gas-phase reaction TaCl(NMe2)4 → TaCl(NMe2)3 + NMe2
functional: PBE0-D3(BJ)
remark: not checked against measurements
BDE at 298 K: 279.0 kJ/mol
ΔrS(298 K, 1 bar): 202 J/(mol K)

amorphous Nb2O5 network, reaction Nb-O + H2O → Nb-OH + H-O of one molecule with one Nb-O bond, scission of a representative 1.91 Å bond, with 5 O around the attacked niobium and 2 Nb subtending 151° at the leaving oxygen
functional: transition-state theory on r2SCAN+rVV10
remark: not checked against measurements; a learned potential made the glass; other bonds change too; may be several orders of magnitude too high; the search is unsure in glasses with a metal; the attacked bond doesn't fully break; no tunnelling or back reaction
log10 per-bond rate (s⁻¹, equilibrated with 1 bar of gas, 25 °C): -10.5

wurtzite ZnO doped with 4.17% Cd on the cation sites, 0 GPa, Zn46Cd2O48 quasirandom supercell, single configuration
functional: r2SCAN+rVV10
mean Bader charge on Zn atoms: 1.29 e
mean Bader charge on Cd atoms: 1.21 e
mean Bader charge on O atoms: -1.29 e

CH3-passivated Si(111) with one CH3 per outermost Si atom, etch step (*Si)3Si(CH3) + HF(g) + H2O(g) → (*Si)2SiF(CH3) + *SiH + H2O(g) (HF breaking the Si-Si back bond, with H2O as the proton's relay), periodic slab with a lateral area of 1.15 nm²
functional: r2SCAN+rVV10
remark: this method missed its lab check on barriers
reaction barrier measured from the adsorbed initial state: 2.99 eV
TS energy relative to isolated reactants: 2.28 eV
E_a,rev (from adsorbed products): 2.46 eV

CH3* on Si-terminated NbSi2(10-12)
functional: RPBE//rev-vdW-DF2
remark: the same calculation in rev-vdW-DF2 missed its lab check
ΔE_ads (negative for stable adsorption): -2.03 eV
reaction energy of formation from gaseous CH4 and gaseous H2: 0.34 eV

In-Y-O in the amorphous phase, cation composition In:Y = 5:1
functional: r²SCAN
remark: a learned potential made the glass; not checked against measurements
percentage of In atoms with coordination number 4: 2 %
percentage of In atoms with coordination number 5: 39 %
percentage of In atoms with coordination number 6: 58 %
percentage of In atoms with coordination number 7: 1 %

In-Ga-O in the amorphous phase (In:Ga at. ratio 1:5), O atom (bonded to 3 Ga; 3.05 Å from the defect) (the higher in coupling of 2 such) at an O vacancy (charge 0; the missing O was bonded to 3 Ga; nearest metals Ga at 1.5 Å, Ga at 1.6 Å, Ga at 2.3 Å, In at 3.1 Å and Ga at 3.4 Å)
functional: LAK on r2SCAN geometries
remark: such values missed their lab check; a learned potential made the glass
nuclear quadrupole coupling constant C_Q of ¹⁷O: 7.02 MHz

tetragonal (P42/nmc) Hf0.5Zr0.5O2 with Al on 6.25% of the cation sites and compensating vacancies on 1.56% of the O sites, clamped to the polar phase's (111) plane at 0% biaxial strain, in its own lowest orientation, one quasi-random Hf15Zr15Al2O63 cell
functional: DFT-LDA
remark: not checked against measurements; the tetragonal cell is distorted, and is tetragonal only on average
average ion-clamped dielectric constant ε_∞: 5.23

the aqueous oxidation of the Si-Si bond of SiH2(OH)-SiH3 (a cluster model of silicon) by peracetic acid, 3 further explicit waters, etchant at 1 mol/L, multistep oxidation
functional: ωB97M-V/SMD//B3LYP-D4
remark: this method missed its lab check; in ωB97M-V/SMD it lies below a neighboring minimum, so is no barrier from that side
G(TS1) − ΣG(isolated reactants) at 25 °C (Si–O bond formation and 2 H transfers): 66.8 kJ/mol

rutile TiO2, (110) film strained 50% of the way to the lattice of SnO2, space group Ima2
functional: GGA-PBEsol
remark: not checked against measurements; its symmetry isn't settled
softest optical mode frequency at Γ (24 atoms per cell, LO-TO splitting not included): 5 cm-1
max. optical phonon freq. at Γ (24-atom cell, no NAC): 808 cm-1

V_O in amorphous Ga-Zn-O (Ga:Zn = 1:1 at. ratio), averaged over samples
functional: DD-PBE0 + transition-state theory with r2SCAN prefactors
remark: a learned potential made the glass; not checked against measurements
activation energy of the defect's diffusivity at charge +2, 100 to 400 °C: 1.83 eV

wurtzite AlN with Ca on 16.7% of the cation sites and Zr on 16.7% of the cation sites, (0001) film at 0% biaxial strain, one quasi-random Al32Ca8Zr8N48 cell, single domain
functional: DFT-LDA
remark: not checked against measurements
e33 piezoelectric coefficient: 2.08 C/m²
e31 piezoelectric coefficient: -0.78 C/m²
e15 piezoelectric coefficient: -0.36 C/m²
substrate-clamped piezoelectric coefficient (e31,f): -2.02 C/m²

B1 hafnium mononitride
functional: r2SCAN + spin-orbit coupling
remark: not checked against measurements
squared Drude plasma energy: 84.5 eV²

gas-phase protolysis NiCp2 + N2H4 → Ni(NH2NH)Cp + CpH
functional: ωB97M-V//ωB97X-D3(BJ)
remark: this method missed its lab check on activation energies
H(TS) − H(separated reactants) at 298 K on the triplet (S = 1) surface: 132.5 kJ/mol

CH3C(C)NC* fragmentation step giving CH3CC* + CN* on an Ni(111) slab
functional: rev-vdW-DF2
breaking N-C bond distance at the TS: 2.01 Å
magnitude of the TS imaginary frequency with the slab atoms held fixed: 417 cm-1
Q_ads^TS (Bader, net): -0.95 e
ZPVE correction to the forward barrier height: -0.07 eV

Gd-substituted polar orthorhombic ZrO2 with Gd on 6.25% of cation sites and 1.56% of the O sites vacant to compensate it, at zero stress, single quasirandom Zr30Gd2O63 supercell without domain walls, tensor axes: 1 long axis, 3 along P (P = 0 in fluorite)
functional: DFT-LDA
remark: not checked against measurements
elastic tensor component C11: 362 GPa
elastic tensor component C22: 388 GPa
elastic tensor component C33: 387 GPa
elastic tensor component C23: 142 GPa
elastic tensor component C13: 133 GPa
elastic tensor component C12: 165 GPa